CaBaF2Cl2 in R-3m, at 4 GPa
functional: PET-OMAD-S (machine-learned potential)
cell volume per atom: 21.0 Å³/atom

Pd2SrGe2 in I4/mmm
functional: DFT-PBE
cell volume per atom: 20.4 Å³/atom

Cu2AgPt in R-3m, +1.6% uniaxial strain along [0001]
functional: DFT-PBE
lattice constant a: 2.757 Å
c-axis length: 53.23 Å
ρ_calc: 12.22 g/cc
avg. NN distance r_NN: 2.712 Å
shortest Pt–neighbor distance in the first coordination shell: 2.684 Å
longest Pt bond length in the first coordination shell: 2.757 Å

Ti3ZrSi8 in Pmm2
functional: DFT-PBEsol
near-Fermi-level density of states (DOS, window half-width ≈ 0.4 eV): 0.271 states/eV per atom

hafnium nitride (HfN) in P6_3/mmc, +2.4% uniaxial strain along [0001]
functional: DFT-PBEsol
remark: doubtful
Fermi-surface average of v_F: 5.159 10⁵ m/s

SnGe3Te4 in Cm, -0.5% biaxial strain in the (001) plane
functional: DFT-PBEsol
cell volume per atom: 27.1 Å³/atom

CoTi in Pm-3m, -3% biaxial strain in the (001) plane
functional: DFT-PBEsol
remark: not the ground state
cell volume per atom: 12.4 Å³/atom

beta-AlGaO3 in C2/m, +1.5% uniaxial strain along [010]
functional: DFT-PBE
directionally averaged hole effective mass (harmonic mean): 4.726 m0
E_strain: 1.908 meV per atom
uniaxial stress σ (positive in tension): 4.066 GPa

InBN2 in R3
functional: PBE+D3(BJ)
cell volume per atom: 12.4 Å³/atom

Si6Ge5Sn in P3m1, +1% uniaxial strain along [0001]
functional: DFT-PBEsol
lattice constant a: 3.963 Å
c-axis length: 19.75 Å
ρ_calc: 4.020 g/cc
avg. NN distance r_NN: 2.422 Å
shortest Ge–neighbor distance in the first coordination shell: 2.417 Å
longest Ge bond length in the first coordination shell: 2.546 Å

alpha-quartz silica in P3_221, +1% biaxial strain in the (0001) plane
functional: DFT-PBEsol
calculated band gap E_g: 5.69 eV
experimental value: unstrained SiO2 (quartz, P3121): band gap = 9.0 eV (approximate)

AlCu2Ru in F-43m
functional: SevenNet-0 (machine-learned potential)
remark: without LO-TO splitting
highest Γ-point phonon frequency: 277 1/cm